First-principles data

## Hf₂GaN (space group R3m, rhombohedral)
r2SCAN results
2p orbital population per N atom (occupied states): 4.0
nitrogen 2p band centre (filled states only, Fermi level at zero): -5.76 eV

## Sr₃Cr₂O₈ (space group P1, triclinic)
r2SCAN+U results
3d orbital population per Cr atom (occupied states): 3.9
Cr 3d-band center vs. VBM (occupied states): -5.12 eV
2p orbital population per O atom (occupied states): 5.0
O 2p-band center vs. VBM (occupied states): -4.12 eV

## Cs₄HgCl₆ (space group P4/mnc, tetragonal)
r2SCAN+rVV10 results
5p orbital population per Cs atom (occupied states): 6.0
Cs 5p-band center vs. VBM (occupied states): -6.05 eV
5d orbital population per Hg atom (occupied states): 9.9
Hg 5d-band center vs. VBM (occupied states): -5.23 eV
3p orbital population per Cl atom (occupied states): 5.7
Cl 3p-band center vs. VBM (occupied states): -0.85 eV

## LiCeCl₅ (space group C2/c, monoclinic)
r2SCAN+rVV10 results
5d orbital population per Ce atom (occupied states): 1.9
4f orbital population per Ce atom (occupied states): 1.0
Ce 4f-band center vs. VBM (occupied states): -0.73 eV
3p orbital population per Cl atom (occupied states): 5.4
Cl 3p-band center vs. VBM (occupied states): -1.08 eV

## C7H13NO2S2 (space group P21)
r2SCAN+rVV10 results
2p orbital population per C atom (occupied states): 2.8
C 2p-band center vs. VBM (occupied states): -5.53 eV
1s orbital population per H atom (occupied states): 0.7
H 1s-band center vs. VBM (occupied states): -5.67 eV
2p orbital population per O atom (occupied states): 4.7
O 2p-band center vs. VBM (occupied states): -4.25 eV

## Ti₆PtSb₂ (space group P-62m, hexagonal)
r2SCAN results
5p orbital population per Sb atom (occupied states): 3.8
antimony 5p band centre (filled states only, Fermi level at zero): -3.90 eV

## rhombohedral Ca₃SiO₅ (space group R3m, rhombohedral)
r2SCAN results
3p orbital population per Si atom (occupied states): 0.9
Si 3p-band center vs. VBM (occupied states): -4.47 eV
2p orbital population per O atom (occupied states): 5.3
O 2p-band center vs. VBM (occupied states): -2.55 eV

## BaPt₂Zn (space group R-3m, rhombohedral)
r2SCAN results
5p orbital population per Ba atom (occupied states): 6.0
barium 5p band centre (filled states only, Fermi level at zero): -13.57 eV
5d orbital population per Pt atom (occupied states): 9.3
platinum 5d band centre (filled states only, Fermi level at zero): -2.87 eV
3d orbital population per Zn atom (occupied states): 10
zinc 3d band centre (filled states only, Fermi level at zero): -7.20 eV

## NiFeCl₅ (space group C2/c, monoclinic)
r2SCAN+U+rVV10 results
3d orbital population per Ni atom (occupied states): 8.3
Ni 3d-band center vs. VBM (occupied states): -3.34 eV
3d orbital population per Fe atom (occupied states): 5.8
Fe 3d-band center vs. VBM (occupied states): -5.95 eV
3p orbital population per Cl atom (occupied states): 5.5
Cl 3p-band center vs. VBM (occupied states): -2.19 eV

## TiRh4Al3 (space group P4/mmm)
r2SCAN results
3d orbital population per Ti atom (occupied states): 2.7
titanium 3d band centre (filled states only, Fermi level at zero): -3.38 eV
4d orbital population per Rh atom (occupied states): 8.4
rhodium 4d band centre (filled states only, Fermi level at zero): -3.69 eV
3p orbital population per Al atom (occupied states): 2.1
aluminum 3p band centre (filled states only, Fermi level at zero): -4.61 eV

## BaSc2As2O (space group P4/mmm)
r2SCAN results
4p orbital population per As atom (occupied states): 4.3
arsenic 4p band centre (filled states only, Fermi level at zero): -2.24 eV
2p orbital population per O atom (occupied states): 5.0
oxygen 2p band centre (filled states only, Fermi level at zero): -5.36 eV

## Fe2InO4 (space group C2/m)
r2SCAN+U results
2p orbital population per O atom (occupied states): 5.1
oxygen 2p band centre (filled states only, Fermi level at zero): -5.16 eV